First-principles data

Mg3Ni4ScTi8O24 [R-3], neutral O vacancy, O-rich | DFT-r2SCAN | formation energy 5.76 eV
MnTi2N3 [Cm], neutral N vacancy, N-rich | DFT-r2SCAN | formation energy 1.10 eV
cubic Na16O32TeW7 [P-43m, no. 215], neutral O vacancy (V_O), O-rich conditions | DFT-r2SCAN | formation energy 1.49 eV
monoclinic S17Se6Zn24 [Pm, no. 6], neutral Zn vacancy (V_Zn), Zn-rich conditions | DFT-r2SCAN | formation energy 0.50 eV
triclinic IrO47Zr24 [P1, no. 1], neutral O vacancy (V_O), O-rich conditions | DFT-r2SCAN | formation energy 3.47 eV
tetragonal Ba2CuO6W [I4/mmm, no. 139], neutral O vacancy (V_O), O-rich conditions | DFT-r2SCAN | formation energy 3.21 eV
tetragonal S4SiY5 [I4/m, no. 87], neutral S vacancy (V_S), S-rich conditions | DFT-r2SCAN | formation energy 4.79 eV
rhombohedral Bi2MgTe4 [R-3m, no. 166], neutral Mg vacancy (V_Mg), Mg-rich conditions | r²SCAN+rVV10 | formation energy 2.74 eV
orthorhombic Ag5Ga6O12 [Pmmn, no. 59], neutral O vacancy (V_O), O-rich conditions | DFT-r2SCAN | formation energy 1.03 eV
triclinic BeS23Zn23 [P1, no. 1], neutral Zn vacancy (V_Zn), Zn-rich conditions | DFT (LDA) | formation energy 0.44 eV
monoclinic As2O7W [P21, no. 4], neutral O vacancy (V_O), O-rich conditions | r²SCAN+U | formation energy 2.14 eV
triclinic CrN33O15Zr31 [P1, no. 1], neutral N vacancy (V_N), N-rich conditions | DFT-r2SCAN | formation energy 0.76 eV
Hf3Pt12In [P4/mmm], neutral Hf vacancy, Hf-rich | DFT-r2SCAN | formation energy 4.93 eV
monoclinic GeSr4Te2 [Cc, no. 9], neutral Te vacancy (V_Te), Te-rich conditions | r²SCAN+rVV10 | formation energy 4.48 eV
cubic BiK2O6Pa [Fm-3m, no. 225], neutral O vacancy (V_O), O-rich conditions | DFT-r2SCAN | formation energy 2.21 eV
tetragonal Mg3MnO4 [I4/mmm, no. 139], neutral O vacancy (V_O), O-rich conditions | r²SCAN+U | formation energy 6.58 eV